Simulation summary

[PBE+D3(BJ)] BeIBr (Ima2), biaxially strained by -1.2% in the (001) plane: volume per atom = 30 Å^3/atom
[PBEsol] Si2As2O (Cmc2_1), biaxially strained by -0.75% in the (100) plane: a = 10.42 Å, b-axis length = 6.264 Å, length of lattice vector c = 5.972 Å, ρ_calc = 3.784 g cm⁻³, average nearest-neighbor distance ⟨d_NN⟩ = 1.944 Å, shortest center-to-vertex distance in the O coordination polyhedron = 1.674 Å
[GFN1-xTB (tight binding)] GaInN2 (P3m1), under biaxial strain of +2% in the (0001) plane, other dimensions fixed (remark: without LO-TO splitting): highest-frequency Γ mode without LO–TO splitting = 444 cm^-1
[PBE] WNbO5 (Amm2): density of states within about 0.2 eV of the Fermi energy = 0.462 states/eV per atom
[PBEsol] YScSi2O7 (C2), +2% uniaxial strain along [100]: ε(0) = 10
[rigid-ion Morse (force field)] ZnCoSiO4 (Imma), biaxially strained by -1% in the (100) plane: energy relative to the unstrained structure = 2.198 meV/atom, mean in-plane normal stress in the tension-positive convention = -3.599 GPa
[PBE] GaInSc2O6 (R3) (remark: doubtful): hole conductivity effective mass (directional harmonic mean) = 1.978 m₀
[PBEsol] ZrTiBa2O6 (P4/mmm): volume per atom = 14 Å^3/atom
[PET-OMAD-S (machine-learned potential)] IrLaP (I4_1md), biaxially strained by -1.5% in the (110) plane: energy relative to the unstrained structure = 3.952 meV/atom, mean in-plane normal stress in the tension-positive convention = -2.083 GPa
[PBEsol] Ti2Ru2CN (I-4m2): density of states within about 0.2 eV of the Fermi energy = 0.715 states/eV per atom
[PBE0@PBE] AlInO3 (R-3c): theoretical energy band gap = 4.4 eV
[PBE] Ta2AgLiO6 (R3), under biaxial strain of -1.5% in the (0001) plane, other dimensions fixed: theoretical energy band gap = 2.2 eV
[SevenNet-l3i5 (machine-learned potential)] TiHf2C3 (P-3m1): compression modulus = 246 GPa
[LDA] AlGaIn2P2As2 (Pm), ordered, space group Pm, 46% unlike pairs: theoretical energy band gap = 0.2 eV
[PET-OMAD-S (machine-learned potential)] InBAlAs3 (Imm2): compression modulus = 76 GPa
[PBEsol+U] InCuO2 (P3m1), biaxially strained by -1.5% in the (0001) plane: density of states within about 0.2 eV of the Fermi energy = 0.374 states/eV per atom, mean carrier speed at the Fermi energy = 1.904 10⁵ m/s